Simulation summary

V2FePt9 [P4/mmm] | HSE12 (remark: doubtful: the cell isn't fully relaxed) | theoretical band gap: 0.00 eV
Hf6CuAuAl4 [I4/mmm] | r2SCAN | theoretical band gap: 0.00 eV
Fr2NiF6 [Fm-3m], +1.5% biaxial strain in (001), no Poisson relaxation | BEEF-vdW | theoretical band gap: 1.90 eV
Ca4GeTe2S3 [C2], -2.4% uniaxial strain parallel to [100] | HSE06 | theoretical band gap: 2.47 eV
Fe3PtMn4 [Pmmm] | AM05 | theoretical band gap: 0.00 eV
C14H12O8S4 [P-1], pressurized to 4.5 GPa | HSE06+D3(BJ) | theoretical band gap: 1.46 eV
InNbO4 [Cc] | HISS | theoretical band gap: 5.11 eV
XA-type Fe2CoSi, +1% (001) biaxial strain | HSE06 | theoretical band gap: 0.00 eV
Al2InAs3 [Cmc21], +0.75% uniaxial strain along [001] | HSE06 | theoretical band gap: 1.93 eV
NbVO5 [P4/nmm] | evGW@r2SCAN | theoretical band gap: 4.05 eV
C22H12Te4 [P-1] | LDA | theoretical band gap: 0.80 eV
GaAl6P4As3 [R3m] | evGW0@r2SCAN | theoretical band gap: 2.29 eV
Pt5SSe4Te5 [P3m1], +0.5% (0001) biaxial strain | HSE06+D3(BJ) | theoretical band gap: 0.00 eV
In3ScO6 [R-3], keeping the Y3ScO6 lattice | DD-r2SCANH | theoretical band gap: 3.36 eV
Sn5Si3 [P-4m2], +1.12% shear, axes [110] and [001] | LDA | theoretical band gap: 0.00 eV
Ba3FeTa2O9 [P-3m1], +1.5% biaxial strain in the (0001) plane | r2SCAN (remark: doubtful: the gap is so narrow that the bands may be crossed or inverted) | theoretical band gap: 0.10 eV